compound  case  functional  remark  result
chlorinated monoclinic HfO2(-111), with 2.3 terminal Cl and 6.9 bridging Cl per nm²  tetrakis(tert-butoxo)hafnium adsorbed, 1.31 nm² cell, gas at 10 Pa  transition-state theory on optB88-vdW//r²SCAN+rVV10  not checked against measurements; includes the strain of a crowded layer  base-10 logarithm of the equilibrium fractional coverage of the intact adsorbate at 250 °C, without reactions -3.7
clean Cu(111) surface  tetraisopropoxohafnium adsorbed on a full inhibitor layer of acetic acid (bound by AcOH → C2H3O2* + ½ H2; 6.7 per nm²), less one molecule per cell,, 1.48 nm² supercell  transition-state theory on optB88-vdW//r²SCAN+rVV10  not checked against measurements; with estimated vibrations  Arrhenius activation energy E_a,des for desorption of the intact molecule, T = 250 °C 1.02 eV; base-10 logarithm of the rate constant for desorption of the intact molecule in s⁻¹ at 150 °C 7.7; base-10 logarithm of the rate constant for desorption of the intact molecule in s⁻¹ at 250 °C 10.1; base-10 logarithm of the rate constant for desorption of the intact molecule in s⁻¹ at 350 °C 11.6
TiN(100) (clean surface)  bis(ethylcyclopentadienyl)ruthenium adsorbed on a full inhibitor layer of diethyl sulfide (bound by Et2S → C2H5S* + C2H5*; 2.2 per nm²), less one molecule per cell,, 1.78 nm² supercell  transition-state theory on rev-vdW-DF2//r²SCAN+rVV10  not checked against measurements; with estimated vibrations  Arrhenius activation energy E_a,des for desorption of the intact molecule, T = 250 °C 0.95 eV; base-10 logarithm of the rate constant for desorption of the intact molecule in s⁻¹ at 150 °C 7.0; base-10 logarithm of the rate constant for desorption of the intact molecule in s⁻¹ at 250 °C 9.1; base-10 logarithm of the rate constant for desorption of the intact molecule in s⁻¹ at 350 °C 10.6
clean Ru(0001) surface  tricarbonyl(trimethylenemethane)ruthenium adsorbed on a full inhibitor layer of butyltrihydroxysilane (bound by Si(nBu)(OH)3 → SiC4H11O3* + ½ H2; 5.1 per nm²), less one molecule per cell,, supercell area 1.57 nm², p_gas = 10 Pa  transition-state theory on r²SCAN+rVV10  not checked against measurements; the reference layer relaxed to a lower form; with estimated vibrations  base-10 logarithm of the equilibrium fractional coverage of the intact adsorbate at 250 °C, without reactions -9.1
amorphous SiO2 with 4.1×10¹⁴ OH/cm²  reaction O-[C3H9Si]* + Co(iPr-amd)2 → O-Co(iPr-amd)* + [C3H9Si]iPr-amd (Co(iPr-amd)2 = bis(N,N'-diisopropylacetamidinato)cobalt) at a full inhibitor layer of (dimethylamino)trimethylsilane (bound by SiMe3(NMe2) + H* → SiC3H9* + C2H7N; 2.8 per nm²), less one molecule per cell,, 1.45 nm² supercell  rev-vdW-DF2//r²SCAN+rVV10  not checked against measurements; a higher saddle may lie on the way; an unconfirmed saddle; one patch of a glass that a learned potential made; the slab has a lower form  energy of the transition state with respect to the separated reactants 2.83 eV; activation energy from the adsorbed state 3.58 eV
clean W(110) surface  reaction Mo(C6H6)2 → Mo(C6H6)* + C6H6* at a full inhibitor layer of butanethiol (bound by BuSH → C4H9S* + ½ H2; 6.1 per nm²), less one molecule per cell,, supercell area 1.48 nm², p_gas = 10 Pa  transition-state theory on r²SCAN+rVV10  not checked against measurements; from a constrained structure, not a true saddle; the inhibitors move aside, over an unknown barrier; the reference layer relaxed to a lower form; the top may be a constrained point on the way into the layer; with estimated vibrations  log10 of the prefactor of the reaction from the adsorbed state in s⁻¹ at 250 °C 11.9; decadic logarithm of the rate coefficient in s⁻¹ for reaction out of the adsorbed state at 250 °C -34.7